According to PBE+D3(BJ), the (001) facet of In [Cmce, No. 64] (10.1 Å thick film) (remark: doubtful) has a density of states within about 0.2 eV of the Fermi energy of 0.474 states/eV per atom.
According to DFT (LDA), a film with its surfaces parallel to the (10-10) planes of Ru (~9 Å thick, outermost Ru replaced by Co) has a density of states within about 0.2 eV of the Fermi energy of 1.303 states/eV per atom, an electron spin polarization in an energy window around EF of 3.12 % and a largest single-site spin moment (m_max) of 0.967 μB.
At the DFT-PBE level, a film with its surfaces parallel to the (100) planes of Bi1 In1 (~10 Å thick, outermost Bi replaced by Sb) shows a density of states within about 0.2 eV of the Fermi energy of 0.345 states/eV per atom.
At the DFT-PBE level, the (11-20) surface of hcp Ni [P63/mmc] (5.0 Å film) (remark: doubtful) shows a density of states within about 0.2 eV of the Fermi energy of 1.976 states/eV per atom.
At the PW91 level, Sb1 Sn1 [P4/mmm, No. 123] shows a density of states within about 0.2 eV of the Fermi energy of 0.574 states/eV per atom.
At the DFT (r2SCAN) level, the (100) surface of PdNiGeSi [Pmn21] (10.3 Å film) shows a density of states within about 0.2 eV of the Fermi energy of 0.346 states/eV per atom.
At the DFT-PBEsol level, a (111) film of Au (about 9 Å thick, with Mo for the outermost Au) (remark: doubtful) shows a density of states within about 0.2 eV of the Fermi energy of 0.751 states/eV per atom.
At the optB88-vdW level, an atomically thin sheet of Mo1 Te4 W1 [Pm, No. 6] (2-layer stack) shows a density of states within about 0.2 eV of the Fermi energy of 0.214 states/eV per atom.